{"formula": "monoclinic K2SnCl6", "sg": "P21/c", "case": "(011) face, KCl-terminated, with 4 Cl beneath, from the bulk band edges", "xc": "HSE06", "electron affinity [eV]": 3.93}
{"formula": "ilmenite-type CoMnO3", "case": "(10-14) face, O-terminated, with 2 O beneath, from the bulk band edges", "xc": "r²SCAN+U", "electron affinity [eV]": 5.26}
{"formula": "Sr2ZnSi2O7", "sg": "P-421m", "case": "(110) surface, ending in SiO over 2 O, from the bulk band edges", "xc": "HSE06", "electron affinity [eV]": 1.70}
{"formula": "orthorhombic Sr2Ge", "sg": "Pnma", "case": "(100) surface, ending in Sr over Sr, from the bulk band edges", "xc": "r²SCAN", "electron affinity [eV]": 1.62}
{"formula": "orthorhombic Rb2Pt(CN)4", "sg": "Imma", "case": "(101) face, N-terminated, with C beneath, from the bulk band edges", "xc": "r²SCAN", "electron affinity [eV]": 3.66}
{"formula": "orthorhombic IOF3", "sg": "P212121", "case": "(001) face, F-terminated, with F and I beneath, from the bulk band edges", "xc": "HSE06", "electron affinity [eV]": 4.82}
{"formula": "cubic ordered Cd0.25Zn0.75S", "sg": "P-43m", "case": "(210) face, terminated by Cd (out of CdZn), with S, half a plane of Zn and S beneath, from the bulk band edges", "xc": "r²SCAN", "electron affinity [eV]": 3.35}
{"formula": "aluminate sodalite Cd4Al6O12Te", "case": "(100) face, terminated by half a plane of Al, with 2 Cd beneath, from the bulk band edges", "xc": "HSE06", "electron affinity [eV]": 4.38}
{"formula": "CuInSeS", "sg": "Cc", "case": "(110) surface, ending in Cu over S, from the bulk band edges", "xc": "r²SCAN", "electron affinity [eV]": 4.92}
{"formula": "marcasite FeS2", "sg": "Pnnm", "case": "(010) surface, ending in S over Fe, from the bulk band edges", "xc": "HSE06", "electron affinity [eV]": 3.30}
{"formula": "Zn2GeSiAs4", "sg": "I-4", "case": "(001) surface, ending in half a plane of ZnGe over 2 As, from the bulk band edges", "xc": "HSE06", "electron affinity [eV]": 3.17}
{"formula": "monoclinic Y2MnCrO6", "sg": "P21/c", "case": "(111) face, O-terminated, with 3 O beneath, from the bulk band edges", "xc": "HSE06", "electron affinity [eV]": 3.77}
{"formula": "monoclinic YP5O14", "sg": "C2/c", "case": "(11-1) face, O-terminated, with half a plane of O, 2 O and PO beneath, from the bulk band edges", "xc": "r²SCAN", "electron affinity [eV]": 3.24}
{"formula": "cubic Ba4TiAs4", "sg": "P-43n", "case": "(210) face, terminated by As (out of Ba5As2), with Ba, As, Ba (out of Ba5As), Ti, 4 Ba (out of Ba5As) and As beneath, from the bulk band edges", "xc": "r²SCAN+rVV10", "electron affinity [eV]": 2.10}
{"formula": "tetragonal ordered Cd0.5Zn0.5Se", "sg": "I-42d", "case": "(102) face, Se-terminated, with Cd2Zn2Se2 beneath, from the bulk band edges", "xc": "r²SCAN+rVV10", "electron affinity [eV]": 4.62}
{"formula": "orthorhombic Cu2GeTeS2", "sg": "Imm2", "case": "(010) face, Cu-terminated, with S beneath, from the bulk band edges", "xc": "r²SCAN", "electron affinity [eV]": 4.23}